We ran r2SCAN meta-GGA on orthorhombic ZnMn₂SiS₅ (Cmm2) and found that its largest local moment is 4.13 μ_B, its J_s is 0.00 T and its energetic preference for ferromagnetism over the lowest-lying alternative ordering is -114 meV per magnetic atom.

We ran r2SCAN meta-GGA on Ni2SnO4 (Fd-3m) and found that its largest local moment is 1.64 μ_B, its J_s is 0.00 T and its energetic preference for ferromagnetism over the lowest-lying alternative ordering is -8 meV per magnetic atom.

When TiFeAl2 (I4/mmm) is calculated with r2SCAN meta-GGA, the largest local moment is 2.28 μ_B, the J_s is 0.00 T, the Fermi-level spin polarization magnitude is 0.00 % and the energetic preference for ferromagnetism over the lowest-lying alternative ordering is -221 meV per magnetic atom.

When orthorhombic FeAl₂Ge (Amm2) is calculated with r2SCAN meta-GGA, the largest local moment is 1.43 μ_B, the J_s is 0.00 T, the Fermi-level spin polarization magnitude is 0.00 % and the energetic preference for ferromagnetism over the lowest-lying alternative ordering is -33 meV per magnetic atom.

When orthorhombic YMnO₂(BO₃) (P2₁2₁2₁) is calculated with r²SCAN+U, the largest local moment is 2.54 μ_B, the J_s is 0.00 T and the energetic preference for ferromagnetism over the lowest-lying alternative ordering is -4 meV per magnetic atom.

When rhombohedral CoRh₂F₁₂ (R-3) is calculated with r²SCAN+U+rVV10 (remark: the magnetic order is undecided), the largest local moment is 2.71 μ_B, the J_s is 0.00 T and the energetic preference for ferromagnetism over the lowest-lying alternative ordering is -1 meV per magnetic atom.

We ran r²SCAN+U on Li5NiO4 (Pmmn) and found that its largest local moment is 1.88 μ_B, its J_s is 0.00 T and its energetic preference for ferromagnetism over the lowest-lying alternative ordering is -3 meV per magnetic atom.

We ran r²SCAN+rVV10 on monoclinic PdCrSe₃ (P2₁/m) (remark: the magnetic order is undecided) and found that its largest local moment is 3.17 μ_B, its J_s is 0.09 T, its Fermi-level spin polarization magnitude is 2 % and its energetic preference for ferromagnetism over the lowest-lying alternative ordering is -9 meV per magnetic atom.